{"formula": "hafnium titanium sulfide (HfTi₄S₁₀)", "sg": "P3̄m1", "case": "neutral S vacancy defect (v(S)) (site 5 of 5), 45-atom cell, from the pure elements", "xc": "rVV10", "defect formation energy [eV]": 3.73}
{"formula": "V2Mn3CoSi2", "sg": "R3m", "case": "Ni substituting for Co, 1 in 4", "xc": "SevenNet-l3i5 (machine-learned potential)", "substitutional energy [eV]": 0.40}
{"formula": "intermetallic ScPd₅Ag₂", "case": "(100) film, about 8 Å thick ({110} on the underlying tetragonal axes), with Zn for the outermost Ag", "xc": "HSE06", "electron work function [eV]": 4.32}
{"formula": "HfZrAl", "sg": "P63/mmc", "xc": "r2SCAN", "B0 [GPa]": 113}
{"formula": "Sr2NiGe", "sg": "R3m", "case": "neutral Ni-on-Ge antisite, 28-atom cell, from the pure elements", "xc": "optPBE-vdW", "remark": "doubtful: it includes the strain energy of another functional's geometry", "defect formation energy [eV]": 1.19}
{"formula": "intermetallic CeRuSn(001)", "sg": "C2/m", "case": "19.2 Å film", "xc": "HSE12s", "remark": "doubtful: it includes the strain energy of another functional's geometry", "surface energy [J m⁻²]": 1.15}
{"formula": "Ni5Ga4Al", "sg": "P4/mmm", "case": "(110) surface, 8.2 Å film", "xc": "HSE12s", "remark": "doubtful: it includes the strain energy of another functional's geometry", "surface energy [J m⁻²]": 1.42}
{"formula": "MnSbTe(001)", "sg": "P2₁/c", "case": "8.9 Å film", "xc": "WC", "remark": "doubtful: it includes the strain energy of another functional's geometry", "surface energy [J m⁻²]": 0.71}
{"formula": "Ta3Nb4Rh", "case": "(110) film, about 9 Å thick", "xc": "PBEsol", "electronic density of states near the Fermi level (within about 0.2 eV) [states/eV per atom]": 1.192}
{"formula": "Pt₄S₄Se₃Te", "sg": "Pm", "case": "substitutional Sb impurity at the S site (Sb(S)) (site 3 of 4), 1 in 8", "xc": "LDA", "remark": "doubtful: it includes the strain energy of another functional's geometry", "substitutional energy [eV]": 0.55}
{"formula": "MgCd2Se3", "sg": "C2", "xc": "r2SCAN", "enthalpy of formation [eV atom⁻¹]": -0.89}
{"formula": "Ti5MoZn4", "sg": "P4/mmm", "case": "neutral Ti vacancy (site 3 of 3), 40-atom cell, from the pure elements", "xc": "PBEsol", "defect formation energy [eV]": 3.30}